Simulation summary

## Ag2HgSiTe4 [I-42m, #121]
r2SCAN+rVV10 results
theoretical density: 6.40 g/cm^3
ΔE vs. competing phases: 15 meV per atom
energy of cohesion: 2.84 eV/atom

## Hf4In5Al [C2/m], no spin
r2SCAN+rVV10 results
volume per atom: 21.4 Å^3/atom